Computed values

According to PET-OMat-S (machine-learned potential), a W_Pt center in A15 V3Pt [Pm-3n] (1/8 substitution) has a substitution energy E_sub of 1.4 eV.
At the DFT-LDA level, an Au_Si center (site 2 of 2) in 4H-silicon carbide (1/16 substitution) (remark: doubtful: it includes the strain energy of another functional's geometry) shows a substitution energy E_sub of 6.0 eV.
According to optB86b-vdW, a Cd_Au center in cubic Au3NbTe4 [P-43m] (1/12 substitution) (remark: doubtful: it includes the strain energy of another functional's geometry) has a substitution energy E_sub of 0.7 eV.
At the GGA-PBEsol level, Sn substituting for In in CsCl-type RhIn [Pm-3m] (1 in 16) shows a substitution energy E_sub of 0.1 eV.
At the HSE level, Cd substituting for In in InBiTe2 [R3m] (1 in 7) shows a substitution energy E_sub of 0.6 eV.
At the MACE-MPA-0 (machine-learned potential) level, a Cu_Au center in tetragonal Co2AuS4 [I41/amd] (1/4 substitution) shows a substitution energy E_sub of -0.9 eV.
At the rVV10 level, a B_Ge center in orthorhombic copper germanate (1/8 substitution) (remark: not the ground state) shows a substitution energy E_sub of -0.9 eV.
At the r²SCAN level, a Si_Al center (13-fold site) in hexagonal Mn3Al10 [P63/mmc] (1/20 substitution) shows a substitution energy E_sub of 0.6 eV.
At the rVV10 level, a Sn_S center in α-mercury sulfide (1/12 substitution) shows a substitution energy E_sub of 1.5 eV.
According to HSE06+D3(BJ), an I_Te center (site 3 of 4) in monoclinic Mo3VS4Te4 [Pm] (1/8 substitution) has a substitution energy E_sub of 0.5 eV.
According to r²SCAN+rVV10, Sn substituting for Al (next to 2 P and 2 Sb) in Al3PAsSb [C2221] (1 in 12) (remark: doubtful: it includes the strain energy of another functional's geometry) has a substitution energy E_sub of 1.7 eV.
According to SevenNet-0 (machine-learned potential), a Gd_Y center in trigonal Y3Pt2Au3 [P31m] (1/9 substitution) has a substitution energy E_sub of 0.1 eV.
At the rev-vdW-DF2 level, a K_Ba center in orthorhombic Ba2Au4Sn3Sb [C222] (1/6 substitution) (remark: doubtful: it includes the strain energy of another functional's geometry) shows a substitution energy E_sub of 1.6 eV.
At the HSE level, a Hf_Zr center (8-fold site) in hexagonal Zr5GaSn3 [P63/mcm] (1/20 substitution) shows a substitution energy E_sub of 0.3 eV.
According to HSE, an Al_Sn center (next to 6 Nb and 6 Sn) in trigonal Nb3TiC2Sn2 [P3m1] (1/8 substitution) has a substitution energy E_sub of -0.4 eV.
According to GGA-PBEsol, a Pd_Pt center (site 2 of 2) in monoclinic La3IrPt2 [C2/m] (1/12 substitution) has a substitution energy E_sub of 0.6 eV.